{"formula": "rock-salt CaO with 2 Zn for Ca in 16 formula units", "case": "one quasi-random cell, stress-free, space group Fmm2, pseudocubic axes a ≤ b ≤ c", "xc": "PBEsol on r2SCAN+rVV10 geometries", "remark": "not checked against measurements", "average oxygen Born charge along a [e]": -2.37, "mean oxygen dynamical effective charge along the b axis [e]": -2.37, "mean O Born charge Z* parallel to the c axis [e]": -2.37}
{"formula": "Er-doped, O-deficient anatase TiO2 (2 Er_Ti + 1 V_O in 8 f.u.)", "case": "lowest in energy of the arrangements tried, cell shape and volume relaxed, space group P1, parent anatase cell axes with a ≤ b", "xc": "PBEsol", "remark": "not checked against measurements; the anatase cell is probably only metastable", "average oxygen Born charge along a [e]": -2.60, "mean oxygen dynamical effective charge along the b axis [e]": -2.51, "mean O Born charge Z* parallel to the c axis [e]": -2.60}
{"formula": "superlattice of alternating (111) layers of rock-salt SrO and BaO", "case": "repeat unit of 2 + 2 cation layers, cell fully relaxed in R-3m, pseudocubic a, b, c from shortest to longest", "xc": "PBEsol on r2SCAN+rVV10 geometries", "remark": "not checked against measurements", "average oxygen Born charge along a [e]": -2.62, "mean oxygen dynamical effective charge along the b axis [e]": -2.62, "mean O Born charge Z* parallel to the c axis [e]": -2.62}
{"formula": "SrTiO3 (perovskite, 8 f.u. cell, 1 Na in place of Sr, 1 Ta in place of Ti)", "case": "one quasirandom supercell, relaxed to zero stress, Cm, pseudocubic axes chosen so that a ≤ b ≤ c", "xc": "PBEsol on r2SCAN+rVV10 geometries", "remark": "not checked against measurements", "average oxygen Born charge along a [e]": -3.14, "mean oxygen dynamical effective charge along the b axis [e]": -3.14, "mean O Born charge Z* parallel to the c axis [e]": -3.14}
{"formula": "perovskite BaZrO3 with 1 Mg for Zr and 2 Ta for Zr in 8 formula units", "case": "lowest arrangement found, stress-free, space group P4/mmm, pseudocubic axes a ≤ b ≤ c", "xc": "PBEsol on r2SCAN+rVV10 geometries", "remark": "not checked against measurements; its symmetry isn't settled", "average oxygen Born charge along a [e]": -2.88, "mean oxygen dynamical effective charge along the b axis [e]": -2.88, "mean O Born charge Z* parallel to the c axis [e]": -2.88}
{"formula": "rock-salt MgO with 2 Al on Mg sites and 1 Mg vacancy in a 16-formula-unit supercell", "case": "zero-stress geometry in I4/mmm, lowest-energy atomic arrangement found, axes chosen so that apc ≤ bpc ≤ cpc", "xc": "PBEsol on r2SCAN+rVV10 geometries", "remark": "not checked against measurements", "average oxygen Born charge along a [e]": -1.96, "mean oxygen dynamical effective charge along the b axis [e]": -1.94, "mean O Born charge Z* parallel to the c axis [e]": -1.94}